With r2SCAN, we obtain for Zn substituting for Al at the Σ5 (310)[001] symmetric tilt grain boundary in θ-CuAl2 (most stable site, one solute atom per 0.91 nm²) a smallest Zn-Cu spacing around the Zn solute of 2.37 Å, a smallest Zn-Al spacing around the Zn solute of 2.64 Å, a Bader charge of the Zn solute of -0.31 e and a Voronoi volume of the Zn solute of 13.4 Å³.